First-principles data

GGA-PBEsol predicts that AgGeSiP3 (Cm) has a ΔEf of -0.07 eV atom⁻¹. DFT-LDA gives cubic ZrAuZn2 (F-43m) a ΔEf of -0.40 eV atom⁻¹. GGA-PBEsol gives rhombohedral Hg2Zn3Se2Te3 (R3m) a ΔEf of -0.34 eV atom⁻¹. MS1 gives orthorhombic Y3PS2 (Immm) a ΔEf of -2.05 eV atom⁻¹. GGA-PBEsol gives Sc2O2S (P-3m1) a ΔEf of -3.15 eV atom⁻¹. In the lab, Sc2O2S (hexagonal, P63/mmc) shows a formation enthalpy of -1828 kJ/mol (298 K). HSE06 hybrid DFT gives tetragonal LaCu2BiO2Se2 (P4mm) a ΔEf of -1.44 eV atom⁻¹. r2SCAN meta-GGA predicts that trigonal BaMgHg2Al2 (P-3m1) has a ΔEf of -0.30 eV atom⁻¹. r2SCAN meta-GGA gives rhombohedral Mg2Zn3STe4 (R3m) a ΔEf of -0.77 eV atom⁻¹. DFT-LDA predicts that trigonal Ti2SSe2Te (P3m1) has a ΔEf of -1.12 eV atom⁻¹. PET-OMAD-S (machine-learned potential) predicts that orthorhombic C3Si2 (Imm2) has a ΔEf of 0.38 eV atom⁻¹. PET-OMAD-S (machine-learned potential) predicts that orthorhombic Ti2TaPd3Ge3 (Amm2) has a ΔEf of -0.66 eV atom⁻¹. HSE06 hybrid DFT predicts that monoclinic Ba2Cu3Al (Cm) (remark: doubtful: it includes the strain energy of another functional's geometry) has a ΔEf of -0.01 eV atom⁻¹.